DFT results

cubic Mg3CdO4 [Pm-3m, cubic], +2% (110) biaxial strain
functional: rev-vdW-DF2
E(ε) − E(0): 7.655 meV per atom
average in-plane stress (tensile positive): 5.803 GPa

Cu2TlSe2O10 [C2/m], +3% biaxial strain in the (001) plane
functional: LDA
E(ε) − E(0): 3.517 meV per atom
average in-plane stress (tensile positive): 1.341 GPa

trigonal Bi2TeSe [P3m1, trigonal], +1.5% (0001) biaxial strain
functional: MACE-MPA-0+D3(BJ) (machine-learned potential)
E(ε) − E(0): 2.528 meV per atom
average in-plane stress (tensile positive): 0.848 GPa

monoclinic Ga3AlN4 [Cm, monoclinic], +1% (001) biaxial strain
functional: PBE
E(ε) − E(0): 2.152 meV per atom
average in-plane stress (tensile positive): 3.068 GPa

tetragonal LaYSc2O6 [I-42m, tetragonal], +0.5% (110) biaxial strain
functional: PBEsol
E(ε) − E(0): 0.591 meV per atom
average in-plane stress (tensile positive): 1.785 GPa

rhombohedral KLiTa2O6 [R3, rhombohedral], -1.5% (0001) biaxial strain
functional: SevenNet-l3i5 (machine-learned potential)
E(ε) − E(0): 2.814 meV per atom
average in-plane stress (tensile positive): -2.349 GPa

monoclinic Pb4Zn2SeTe5 [Pm, monoclinic], -0.8% (010) biaxial strain
functional: PBE
E(ε) − E(0): 0.657 meV per atom
average in-plane stress (tensile positive): -0.331 GPa

MgGeN2 [P3m1], +2% biaxial strain in the (0001) plane
functional: PBEsol
E(ε) − E(0): 8.718 meV per atom
average in-plane stress (tensile positive): 5.731 GPa

CdZn2S2Se [P3m1], +2.4% biaxial strain in the (0001) plane, other dimensions held
functional: MACE-MPA-0+D3(BJ) (machine-learned potential)
E(ε) − E(0): 10.23 meV per atom
average in-plane stress (tensile positive): 2.900 GPa

monoclinic TiVO4 [P2_1/m, monoclinic], -3% (100) biaxial strain
functional: PBE
remark: doubtful: the cells may differ in a second way, such as a distortion that only some of them made, so their differences needn't come from the stated change
E(ε) − E(0): 11.99 meV per atom
average in-plane stress (tensile positive): -2.921 GPa

Hf2Zr2Se4Te3S, sheet, +1% uniaxial strain along a shortest lattice vector
functional: PBEsol
E(ε) − E(0): 0.695 meV per atom
in-plane uniaxial stress (+ tensile, − compressive): 0.571 N/m

trigonal GaInSb2 [P3m1, trigonal], -2% (0001) biaxial strain
functional: LDA
remark: doubtful
E(ε) − E(0): 8.722 meV per atom

tetragonal NbP (niobium phosphide) [I4_1md, tetragonal], -0.8% (100) biaxial strain
functional: PBE
E(ε) − E(0): 1.902 meV per atom
average in-plane stress (tensile positive): -2.381 GPa

chalcopyrite CuBS2, +1% (001) biaxial strain
functional: PBEsol
E(ε) − E(0): 1.320 meV per atom

rutile tin dioxide [P4_2/mnm, tetragonal], +3.6% (001) biaxial strain
functional: BLYP
E(ε) − E(0): 20.89 meV per atom
average in-plane stress (tensile positive): 6.416 GPa

orthorhombic Si3C2Ge [Imm2, orthorhombic], -3% (001) biaxial strain
functional: PBEsol
remark: doubtful
E(ε) − E(0): 22.31 meV per atom